First-principles data

Sn3N4 in P31c, Ga substituting for Sn (site 1 of 2), 1 in 12
functional: PBEsol
remark: doubtful
net spin magnetisation per cell: 0.500 μ_B
highest spin moment of any atom: 0.099 μ_B

chalcopyrite magnesium silicon arsenide, Mg$_{Si}^{0}$ defect, supercell of 32 atoms
functional: r²SCAN
remark: doubtful: the moment doesn't fit the electron count, so bands are partly filled on this k-mesh
net spin magnetisation per cell: 1.854 μ_B
highest spin moment of any atom: 0.131 μ_B